Computed values

Compound, Symmetry, Case, Method, Remark, Result
Ba2RhPd, #160, -, SCAN+rVV10, -, density of states within about 0.2 eV of the Fermi level 0.526 states/eV per atom; mean Fermi velocity 3.169 10⁵ m/s
Sc4TiO4, I4/m, -, HSE06, -, density of states within about 0.2 eV of the Fermi level 0.454 states/eV per atom
Sc3CoAl3Ge2, #189, "under biaxial strain of +1.5% in the (10-10) plane, other dimensions fixed", r²SCAN+rVV10, -, "density of states within about 0.2 eV of the Fermi level 0.301 states/eV per atom; energy relative to the unstrained cell 6.365 meV/atom; mean in-plane stress, positive in tension 3.899 GPa"
HfNiCuSi2, I-4m2, -, r²SCAN, -, density of states within about 0.2 eV of the Fermi level 0.246 states/eV per atom
NbZrTi2N4, Pmm2, on the lattice of HfZrTi2N4, HSE12+SOC, -, density of states within about 0.2 eV of the Fermi level 0.322 states/eV per atom
SrIrGe3, #107, -, GGA-PBEsol, -, density of states within about 0.2 eV of the Fermi level 0.340 states/eV per atom
Hf3NbRh2, #123, -, r²SCAN, -, "density of states within about 0.2 eV of the Fermi level 0.682 states/eV per atom; Drude plasma energy (mean over directions) 4.719 eV; Drude plasma energy (in the basal plane) 5.520 eV; Drude plasma energy (along c) 2.418 eV; resistivity times mean free path, ρλ (mean over directions) 11.25 10⁻¹⁶ Ω m²; resistivity times mean free path, ρλ (in the basal plane) 8.222 10⁻¹⁶ Ω m²"
BaInGa3, #119, (001) plane strained biaxially by +3%, GGA-PBEsol, -, "density of states within about 0.2 eV of the Fermi level 0.301 states/eV per atom; energy relative to the unstrained cell 8.941 meV/atom; mean in-plane stress, positive in tension 1.968 GPa"
IrPt3, P4/mmm, -, LDA, -, density of states within about 0.2 eV of the Fermi level 1.595 states/eV per atom
MnAu2Ga, #225, +2.4% strain applied along the [110] axis, GGA-PBEsol, -, density of states within about 0.2 eV of the Fermi level 0.400 states/eV per atom; mean Fermi velocity 7.775 10⁵ m/s; spin polarisation near the Fermi level -17.48 %; largest spin moment on one atom 3.843 μB
WAl, P4/nmm, on the lattice of WSi, HSE06, -, density of states within about 0.2 eV of the Fermi level 0.309 states/eV per atom; mean Fermi velocity 6.512 10⁵ m/s
Zr2Au3In2, R-3m, -, r²SCAN, -, density of states within about 0.2 eV of the Fermi level 0.607 states/eV per atom
AuCu2Zn, #47, -, LDA, "doubtful: the average over energy may be far from the value at the Fermi level itself, and can even change the other way", density of states within about 0.2 eV of the Fermi level 0.292 states/eV per atom
Ta5Pd, Cmmm, -, r²SCAN, -, density of states within about 0.2 eV of the Fermi level 0.832 states/eV per atom
Pd3Al, Pm-3m, on the lattice of Pd3In, GGA-PBEsol, -, density of states within about 0.2 eV of the Fermi level 0.882 states/eV per atom; mean Fermi velocity 3.224 10⁵ m/s
Sn2GePb5, #35, -, SCAN+rVV10, -, density of states within about 0.2 eV of the Fermi level 0.192 states/eV per atom
TaNbAsP, #44, -, r²SCAN, -, "density of states within about 0.2 eV of the Fermi level 0.130 states/eV per atom; resistivity times mean free path, ρλ (mean over directions) 104.0 10⁻¹⁶ Ω m²"
1T-ZrTe2, P-3m1, "+3% uniaxial strain along [11-20], other dimensions held", LDA, -, "density of states within about 0.2 eV of the Fermi level 0.302 states/eV per atom; mean Fermi velocity 3.977 10⁵ m/s; energy relative to the unstrained cell 6.292 meV/atom; uniaxial stress, positive in tension 2.305 GPa"
HfTiNbN3, #107, P = 4.5 GPa, HSE06, -, density of states within about 0.2 eV of the Fermi level 0.249 states/eV per atom
NiIn2, #225, using the PdIn2 cell parameters, GGA-PBEsol, -, density of states within about 0.2 eV of the Fermi level 0.495 states/eV per atom; mean Fermi velocity 8.876 10⁵ m/s; largest spin moment on one atom 0.000 μB
ordered VW0.5Mo0.5, #225, P = 3 GPa, LAK, -, density of states within about 0.2 eV of the Fermi level 0.857 states/eV per atom; mean Fermi velocity 5.394 10⁵ m/s
gamma-CuTi-type TiAg, -, shear strain of +3.6% between the [100] and [001] directions, HSE06, -, density of states within about 0.2 eV of the Fermi level 0.308 states/eV per atom; mean Fermi velocity 4.215 10⁵ m/s; energy relative to the unstrained cell 4.106 meV/atom; shear stress 2.054 GPa
Zr2Ti2CoIrSi4, C222, -, r²SCAN, -, density of states within about 0.2 eV of the Fermi level 0.551 states/eV per atom; spin polarisation near the Fermi level 12.91 %; largest spin moment on one atom 1.291 μB
NbSi3C3Sn, #6, -, HLE17, -, density of states within about 0.2 eV of the Fermi level 0.340 states/eV per atom
RuIr2Cu, #123, -, OFR2, -, density of states within about 0.2 eV of the Fermi level 0.788 states/eV per atom; mean Fermi velocity 4.936 10⁵ m/s
chromium monocarbide, #225, (110) plane strained biaxially by +0.8%, LDA, -, density of states within about 0.2 eV of the Fermi level 1.050 states/eV per atom; mean Fermi velocity 3.175 10⁵ m/s; largest spin moment on one atom 0.000 μB
Ca2Au, #64, -, v2-sregTM, -, density of states within about 0.2 eV of the Fermi level 0.788 states/eV per atom
LiBiH6, #149, -, MS2, -, density of states within about 0.2 eV of the Fermi level 0.112 states/eV per atom
ScIrCu, #63, -, HSEsol+SOC, -, density of states within about 0.2 eV of the Fermi level 0.427 states/eV per atom
CaZnSn, #194, -, r²SCAN, -, density of states within about 0.2 eV of the Fermi level 0.154 states/eV per atom
Al2BiAsTe4, P2/m, -, r²SCAN, -, density of states within about 0.2 eV of the Fermi level 0.438 states/eV per atom
Zr2InC, R3m, -, GGA-PBEsol, -, density of states within about 0.2 eV of the Fermi level 0.297 states/eV per atom; mean Fermi velocity 5.225 10⁵ m/s